According to GGA-PBEsol, Co4Si3Ge in Im-3m has a volumetric mass density of 7.528 g cm⁻³, a mean nearest-neighbour distance of 2.414 Å, an a of 5.574 Å, a mean interatomic distance between silicon and its 8 nearest neighbouring atoms of 2.414 Å and a mean interatomic distance between germanium and its 8 nearest neighbouring atoms of 2.414 Å.

According to GGA-PBEsol, Ta3Mn3Sn2 in P-6m2 has a volumetric mass density of 12.12 g cm⁻³, a mean nearest-neighbour distance of 2.691 Å, an a of 5.724 Å, a c-axis lattice parameter of 4.565 Å and a mean interatomic distance between tantalum and its 12 nearest neighbouring atoms of 2.824 Å.

At the GGA-PBEsol level, Sr3Li in Fm-3m shows a volumetric mass density of 2.459 g cm⁻³, a mean nearest-neighbour distance of 3.897 Å, an a of 8.999 Å, a mean interatomic distance between strontium and its 8 nearest neighbouring atoms of 3.897 Å and a mean interatomic distance between lithium and its 8 nearest neighbouring atoms of 3.897 Å.

At the GGA-PBEsol level, LuYB8 in Pmc21 shows a volumetric mass density of 5.950 g cm⁻³, a mean nearest-neighbour distance of 1.875 Å, an a of 3.964 Å, a b-axis length of 7.024 Å, a c-axis lattice parameter of 7.024 Å and a mean interatomic distance between yttrium and its 18 nearest neighbouring atoms of 2.788 Å.